Q: What does GGA-PBE give for monoclinic InScO<sub>3</sub> (C2/m, no. 12) (remark: doubtful: it includes the strain energy of another functional's geometry)?
A: The formation energy is -2.4 eV/atom.

Q: What does TPSS give for an isolated sheet of Bi<sub>4</sub>S<sub>3</sub>Se<sub>3</sub> (remark: doubtful: it includes the strain energy of another functional's geometry)?
A: The formation energy is -0.4 eV/atom.